Computed values

Crystal & Functional & Remark & Result \\
\hline
junction between CdSe0.1875S0.8125 and Zn0.6875Mg0.3125S0.25Te0.75 on a (001) InP substrate & HSE06 with spin–orbit coupling & - & barrier height for electrons going from CdSe0.1875S0.8125 to Zn0.6875Mg0.3125S0.25Te0.75 1.05 eV; barrier height for holes going from CdSe0.1875S0.8125 to Zn0.6875Mg0.3125S0.25Te0.75 -0.956 eV; calculated energy gap of CdSe0.1875S0.8125 1.90 eV; calculated energy gap of Zn0.6875Mg0.3125S0.25Te0.75 2.00 eV \\
P63/mmc MoS2(0001) on Pnma GdScO3(110) & r2SCAN+rVV10 with HSE06 band edges & 4f levels left out & barrier height for holes going from MoS2 to GdScO3 0.377 eV; barrier height for electrons going from GdScO3 to MoS2 -4.46 eV \\
Re(0001) on Nb2C(01−12) (anti-CdI2 structure) & r2SCAN+rVV10 & - & ideal work of separation 4.06 J/m^2; work of adhesion (lesser of the work of separation and twice the metal surface energy) 4.06 J/m^2; wetting angle 74.5 degrees; metal–substrate distance 2.01 angstrom \\
1L-CH/1L-PtTeSe & r2SCAN+rVV10 with HSE06 band edges & - & barrier height for electrons going from PtTeSe to CH 3.38 eV \\
CuAl2-type iron distannide & DFT (r2SCAN) & - & D_calc 8.45 g/cm³; formation energy ΔEcp relative to the most competing phases 124 meV atom⁻¹; cohesive energy of the solid 3.60 eV atom⁻¹; electronic DOS g(EF) 0.18 per eV per atom \\
P4/nmm BiOCl(001) on R3m BaTiO3(11-20) & r2SCAN+rVV10 & - & ideal work of separation 0.419 J/m^2; d_min (film–substrate) 3.01 angstrom; interface dipole (ID) 0.380 eV \\
Fm-3m Au(111) on I4/mmm Bi2O2Te(103) & r2SCAN+rVV10 & - & d_min (film–substrate) 2.43 angstrom; interface dipole (ID) 0.885 eV \\
R-3c Fe2O3(0001) on P41212 TeO2(101) & r2SCAN+rVV10 with HSE06 band edges & - & barrier height for holes going from Fe2O3 to TeO2 1.04 eV; barrier height for electrons going from TeO2 to Fe2O3 0.354 eV \\